First-principles data

We ran transition-state theory on r2SCAN+rVV10 (no better than guessing on published processes) on the initial uptake of tricarbonyl(trimethylenemethane)ruthenium after the inhibitor butanal (100 Pa; a full layer wherever it stays) on clean Ru(0001) versus NH₂/NH₃-terminated AlN(0001) (3:1 ratio, all topmost Al atoms capped) (precursor supplied at 10 Pa) (remark: this method missed its lab check on sticking probabilities; first steps on ideal surfaces, not a film's selectivity; this approach missed its lab check on selectivity; uptake on AlN is rough; uptake on Ru(0001) may be too high) and found that its decadic logarithm of the uptake rate ratio r(Ru(0001))/r(AlN) at 150 °C is 8.9, its decadic logarithm of the uptake rate ratio r(Ru(0001))/r(AlN) at 250 °C is 6.9 and its decadic logarithm of the uptake rate ratio r(Ru(0001))/r(AlN) at 350 °C is 5.6.